DFT results

r²SCAN predicts that K4NiPdTe4 (C2/m) has an incompressibility of 25 GPa.
HSE06 gives Ag2Cu3(100) surface (P4/mmm) (slab thickness = 6.9 Å) a WF of 4.06 eV.